DFT results

Crystal & Space group & System & Theory & Result \\
\hline
MoCo$_3$Si$_2$ & P4/mmm, No. 123 & at the lattice parameters of MoRu$_3$Si$_2$ & DFT (r2SCAN) & mean distance to the nearest neighbour 2.499 Å; mean distance from the Co site to its first shell of neighbours 2.667 Å \\
wadsleyite (Mg$_2$SiO$_4$) & - & +3.6% (001) biaxial strain, out-of-plane dimension fixed & DFT (r2SCAN) & mean distance to the nearest neighbour 1.809 Å; shortest distance from Si to its first shell of neighbours 1.656 Å; longest distance from Si to its first shell of neighbours 1.733 Å \\
KNiCl$_3$ & Pm$\bar{3}$m, No. 221 & at the lattice parameters of KHgCl$_3$ & DFT (r2SCAN) & mean distance to the nearest neighbour 2.852 Å; mean distance from the Ni site to its 6 nearest neighbours 2.634 Å \\
Ru$_3$Ni$_2$Cu & P3m1, No. 156 & - & DFT (r2SCAN) & mean distance to the nearest neighbour 2.532 Å; lattice constant a 2.647 Å; lattice constant c 12.31 Å; mean distance from the Ru site to its 12 nearest neighbours 2.608 Å \\
In$_2$GaTeSe$_2$ & Cm, No. 8 & [100] axis strained by -3%, remaining dimensions unchanged & HSE06+D3 & mean distance to the nearest neighbour 2.606 Å; shortest distance from Te to its first shell of neighbours 2.627 Å; longest distance from Te to its first shell of neighbours 2.791 Å \\
L12 Mn$_3$Ge & Pm$\bar{3}$m, No. 221 & +1.6% (111) biaxial strain, out-of-plane dimension fixed & DFT (r2SCAN) & mean distance to the nearest neighbour 2.690 Å; shortest distance from Ge to its first shell of neighbours 2.690 Å; longest distance from Ge to its first shell of neighbours 2.719 Å \\
Ga3Al3As2Sb4 & P3m1 & -2.4% biaxial strain in the (10-10) plane, other dimensions held & DFT (r2SCAN) & mean distance to the nearest neighbour 2.523 Å; shortest distance from As to its first shell of neighbours 2.424 Å; longest distance from As to its first shell of neighbours 2.536 Å \\
Pd$_2$B & Pnnm, No. 58 & [010] axis strained by -2.4%, remaining dimensions unchanged & DFT (r2SCAN) & mean distance to the nearest neighbour 2.104 Å; shortest distance from B to its first shell of neighbours 2.104 Å; longest distance from B to its first shell of neighbours 2.108 Å \\